a shorted capacitor of wurtzite Zn0.67Mg0.33O (0001) between N-ended VN(111) electrodes, 8 cation planes thick, ordered alloy with zigzag chains of the rarer cation, rock-salt VN strained to fit the film, abrupt single-domain model, at the interface that the polarization points away from by r2SCAN+rVV10 (remark: not checked against measurements; an electrode reconstructed) -> N_contacts/A for Mg(film)–V(electrode) 3.7 per nm², shortest Mg(film)–V(electrode) distance 3.22 Å, ⟨d⟩ of Mg(film)–V(electrode) contacts 3.22 Å